DFT results

regular Si-Si bond near the Si(001)/SiO2 interface (nitrided SiO2), 1.2 Å into the Si from interface 1, total charge 0, reaction: Si-Si + HCl → Si-Cl + H-Si by HSE06 (remark: one path at one site in one model; a route with other bond changes is lower; more than one step, with one saddle converged; not checked against measurements) → forward energy barrier 1.81 eV, reverse barrier 1.73 eV
unsaturated Si bond with three Si back-bonds near the SiO2/Si0.75Ge0.25(001) interface, Si0.75Ge0.25 being strained to Si, 0.8 Å into the Si0.75Ge0.25 from interface 2, total charge 0, reaction: Si-H → H in one of that atom's back bonds by r2SCAN (remark: one path at one site in one model; the same calculation in HSE06 missed its lab check) → forward energy barrier 1.68 eV, reverse barrier 0.27 eV, reaction energy 1.41 eV